crystal & space group & system & functional & remark & result \\
\hline
BiInSeS$_2$ & P2$_1$/m, #11 & - & r2SCAN + spin-orbit coupling & The undoped crystal's own electrons and holes change the coefficient by 10 μV/K or more up to 10¹⁸ per cm³ at 900 K, and the second set's often at heavier doping and lower temperature too. Those values hang on the gap, and on giving electrons and holes the same relaxation time. r2SCAN usually makes a gap too narrow. HSE06 gives these bands a gap of 1.35 eV & relaxation-time-normalized electrical conductivity of the undoped crystal along its most conductive axis at 600 K 0.00065 ×10¹⁸ per Ω m s; relaxation-time-normalized electrical conductivity of the undoped crystal along its most conductive axis at 900 K 0.034 ×10¹⁸ per Ω m s; undoped electrical conductivity normalised by relaxation time τ (second principal axis, 600 K) 0.00023 ×10¹⁸ per Ω m s; undoped electrical conductivity normalised by relaxation time τ (second principal axis, 900 K) 0.012 ×10¹⁸ per Ω m s; σ$_3$/τ (undoped, 600 K) 0.00012 ×10¹⁸ per Ω m s; σ$_3$/τ (undoped, 900 K) 0.0059 ×10¹⁸ per Ω m s \\
Mg$_2$InSbN$_4$ & Pmn2$_1$, #31 & - & r2SCAN & - & stiffness coefficient c$_{11}$ 246 GPa; stiffness coefficient c$_{12}$ 93.4 GPa; stiffness coefficient c$_{13}$ 79.3 GPa; stiffness coefficient c$_{22}$ 217 GPa; stiffness coefficient c$_{23}$ 79.6 GPa; stiffness coefficient c$_{33}$ 219 GPa \\
Ag$_2$Ga$_2$SeS$_3$ & C2, #5 & - & r2SCAN + spin-orbit coupling & - & Seebeck coefficient at zero doping and 900 K with 1/τ(E) ∝ DOS(E) -746 μV K⁻¹ \\
CdGa$_2$SnAs$_4$ & I$\bar{4}$2m, #121 & electron carriers & r2SCAN + spin-orbit coupling & The undoped crystal's own electrons and holes change the coefficient by 10 μV/K or more up to 10¹⁸ per cm³ at 600 K and up to 10¹⁸ at 900 K, and the second set's often at heavier doping and lower temperature too. Those values hang on the gap, and on giving electrons and holes the same relaxation time. r2SCAN usually makes a gap too narrow. HSE06 gives these bands a gap of 0.57 eV & peak relaxation-time-normalized power factor at 600 K with S at least 100 μV K⁻¹ in absolute value 1.7 ×10¹⁰ W/(m K² s); peak relaxation-time-normalized power factor at 900 K with S at least 100 μV K⁻¹ in absolute value 4.7 ×10¹⁰ W/(m K² s) \\
half-Heusler TiNiSn & F-43m & electrons & HSE06 + spin-orbit coupling & - & peak relaxation-time-normalized power factor at 300 K 13 ×10¹⁰ W/(m K² s); peak relaxation-time-normalized power factor at 600 K 34 ×10¹⁰ W/(m K² s); peak relaxation-time-normalized power factor at 900 K 60 ×10¹⁰ W/(m K² s) \\
KNbS2 & P63/mmc & - & r2SCAN & - & constant-volume specific heat (Cv, 298 K) 0.453 J/g·K \\
CaNiSi$_2$ & Cmcm, #63 & - & r2SCAN & - & T$_c$ assuming an effective Coulomb repulsion μ* of 0.10 1.1 K; T$_c$ assuming an effective Coulomb repulsion μ* of 0.16 0.17 K \\
TlAcI & R-3m & at 300 K & r2SCAN+rVV10 & - & median mean free path of heat-carrying phonons 34 nm; median velocity of the phonons responsible for heat conduction 1.1 km/s; median relaxation time of heat-carrying phonons 27 ps \\
BaLaMgNbO6 & F-43m & - & r2SCAN & has imaginary modes & largest imaginary phonon frequency -200 cm^-1; max. phonon frequency 806 cm^-1 \\
Cu$_2$MgGeSe$_4$ & I$\bar{4}$2m, #121 & - & r2SCAN & - & percentage lattice strain Δa/a at 1% volume dilatation 0.31; percent change in lattice parameter c per 1% change in volume 0.38 \\
Ba$_2$BiO$_4$ & P1, #1 & - & r2SCAN + spin-orbit coupling & The undoped crystal's own electrons and holes change the coefficient by 10 μV/K or more up to 10¹⁹ per cm³ at 300 K, up to 10²⁰ at 600 K and up to 10²⁰ at 900 K, and the second set's often at heavier doping and lower temperature too. Those values, of which some even have their sign reversed, hang on the gap, and on giving electrons and holes the same relaxation time. r2SCAN usually makes a gap too narrow. HSE06 gives these bands a gap of 0.59 eV & Seebeck coefficient S of the undoped material at 300 K -169 μV K⁻¹; Seebeck coefficient S of the undoped material at 600 K -112 μV K⁻¹; Seebeck coefficient S of the undoped material at 900 K -97 μV K⁻¹ \\
CuGa$_2$AsSe$_2$ & I$\bar{4}$m2, #119 & - & r2SCAN + spin-orbit coupling & The undoped crystal's own electrons and holes change the coefficient by 10 μV/K or more up to 10¹⁸ per cm³ at 300 K, up to 10¹⁹ at 600 K and up to 10²⁰ at 900 K, and the second set's often at heavier doping and lower temperature too. Those values, of which some even have their sign reversed, hang on the gap, and on giving electrons and holes the same relaxation time. r2SCAN usually makes a gap too narrow. HSE06 gives these bands a gap of 0.82 eV & ratio of a-axis electrical conductivity to relaxation time at 300 K without doping 0.054 ×10¹⁸ per Ω m s; ratio of a-axis electrical conductivity to relaxation time at 600 K without doping 0.61 ×10¹⁸ per Ω m s; ratio of a-axis electrical conductivity to relaxation time at 900 K without doping 1.7 ×10¹⁸ per Ω m s; intrinsic σ/τ along c at 300 K 0.039 ×10¹⁸ per Ω m s; intrinsic σ/τ along c at 600 K 0.48 ×10¹⁸ per Ω m s; intrinsic σ/τ along c at 900 K 1.4 ×10¹⁸ per Ω m s \\